crystal & space group & system & theory & remark & result \\
\hline
m-HfO$_{2}$ & - & nickel at an interstitial site, M$_{tot}$ = 0 μ_B at q = 0, M$_{tot}$ = 1 μ_B at q = -1 & DD-r2SCAN & one charge is never the lowest (negative U) & (0/-1) defect level above the top of the valence band 5.84 eV; (0/-1) defect level below the bottom of the conduction band 0.74 eV \\
bixbyite In2O3 & Ia-3 & Tc on In's site, on the In site with 6 O neighbours at a mean 2.19 Å, net spin 1 μB at charge +3 and 2 μB at charge +2 & HSE06 & - & (+3/+2) defect level above the top of the valence band 0.81 eV; (+3/+2) defect level below the bottom of the conduction band 1.80 eV \\
4H-SiC & - & sulfur–nitrogen complex ($\mathrm{S_{C}}$–$\mathrm{N_{i}}$), most favourable atomic arrangement for each defect charge & HSE06 & not checked against measurements & (+1/-1) defect level above the top of the valence band 2.88 eV; dε(+1/-1)/dP, referenced to the VBM 5 meV/GPa; pressure coefficient of E$_{C}$ − ε(+1/-1) -3 meV/GPa \\
Ni interstitial in hydrogenated amorphous silicon (a-Si:H, 10 at.% H) & - & average of the lowest-energy sites of the cells & HSE06 on r2SCAN geometries & not checked against measurements; a learned potential made the glass; an electronic state is unsure & (0/-1) defect level above the top of the valence band 1.41 eV \\
tetragonal BaTiO3 & P4mm & interstitial Pd & r2SCAN with HSE06 band edges & the perfect host is probably unstable at 0 K; not converged with the cell's size; a lower state may be missing; less sure for a partly filled d or f shell; a charge may not be stable; the host's gap is unsure & (+4/+3) defect level above the top of the valence band 0.38 eV; (+4/+3) defect level below the bottom of the conduction band 2.93 eV \\
monoclinic ZrO2 & P21/c & As on O's site, on the O site with 3 Zr neighbours at a mean 2.09 Å, net spin 1 μB at charge 0 and 0 μB at charge -1 & DD-r2SCAN & it has rearranged away from the named sites; one charge is never the lowest (negative U) & (0/-1) defect level above the top of the valence band 3.77 eV; (0/-1) defect level below the bottom of the conduction band 2.24 eV \\
wurtzite AlN & - & beryllium–lithium complex ($\mathrm{Be_{Al}}$–$\mathrm{Li_{Al}}$), most favourable atomic arrangement for each defect charge & DD-r2SCAN & the pair may not be bound; not checked against measurements & (-1/-2) defect level above the top of the valence band 2.13 eV; dε(-1/-2)/dP, referenced to the VBM 2 meV/GPa; pressure coefficient of E$_{C}$ − ε(-1/-2) 42 meV/GPa \\
Ga$_{7}$AlAs$_{8}$ & #216 & silver at an interstitial site, ordered phase of the alloy & DD-RSH-CAM + a hydrogenic model with r2SCAN's band mass & a lower state may be missing; spin-orbit coupling matters here, and is left out; less sure for a partly filled d or f shell; this method missed its lab check & (+1/0) defect level above the top of the valence band 1.71 eV; (+1/0) defect level below the bottom of the conduction band 0.00 eV \\
MgZn3Se4 & P-43m & P on Se's site, an ordered alloy & HSE06 & the host's gap may be too narrow; not checked against measurements & (+1/0) defect level above the top of the valence band 0.41 eV; (+1/0) defect level below the bottom of the conduction band 2.23 eV; (0/-1) defect level above the top of the valence band 0.74 eV; (0/-1) defect level below the bottom of the conduction band 1.90 eV \\
Ag_i in amorphous GeSe & - & average of the lowest-energy sites of the cells & r2SCAN & not checked against measurements; a learned potential made the glass; a charge between them is left out, as it didn't stay on the guest & (+1/-1) defect level above the top of the valence band 0.46 eV \\
interstitial O in amorphous In-Ga-Zn-O with an In:Ga:Zn atomic ratio of 3:1:2 & - & site whose q = 0 relaxed structure is a peroxide, cation distances 1.93 Å (Zn) and 2.44 Å (In) for one O, 2.27, 2.31 and 2.32 Å (all In) for the other & r2SCAN & a learned potential made the glass; not checked against measurements, and a related check on crystals missed; one site in one model; includes a lasting rearrangement of the glass & (0/-2) defect level above the top of the valence band 0.31 eV \\
Ge$_{4}$SeS$_{3}$ & #2 & fluorine substitutional on selenium, ordered phase of the alloy & DD-RSH-CAM & this method missed its lab check & (+1/-1) defect level above the top of the valence band 1.02 eV; (+1/-1) defect level below the bottom of the conduction band 0.56 eV \\
wurtzite BeO & - & erbium substitutional on beryllium & r2SCAN with HSE06 band edges & an unsure finite-size correction; a charge may not be stable; the host's gap may be too narrow; the carriers probably lie mostly on the host's atoms; this method missed its lab check; 4f levels left out & (-2/-3) defect level above the top of the valence band 8.92 eV; (-2/-3) defect level below the bottom of the conduction band 0.64 eV \\
cubic GaAs & - & bismuth substitutional on gallium, most favourable atomic arrangement for each defect charge & r2SCAN & - & (+1/0) defect level above the top of the valence band 0.51 eV; dε(+1/0)/dP, referenced to the VBM 10 meV/GPa; pressure coefficient of E$_{C}$ − ε(+1/0) 100 meV/GPa \\
MgZnO$_{2}$ & #26 & silicon substitutional on oxygen, ordered alloy, 2a site coordinated by 2 Mg and 2 Zn at an average distance of 1.98 Å & G0W0 from r2SCAN + r2SCAN relaxation energies & an unsure finite-size correction; a charge may not be stable; the host's gap may be too narrow; a doubtful quasiparticle; not converged with the cell's size; not checked against measurements & (+3/+2) defect level above the top of the valence band 3.19 eV \\
Si$_{2}$N$_{2}$O & #36 & boron–vacancy complex ($\mathrm{B_{Si}}$–$\mathrm{V_{O}}$), most favourable atomic arrangement for each defect charge & DD-r2SCAN & not checked against measurements & (+1/0) defect level above the top of the valence band 3.60 eV; dε(+1/0)/dP, referenced to the VBM -4 meV/GPa; pressure coefficient of E$_{C}$ − ε(+1/0) 67 meV/GPa \\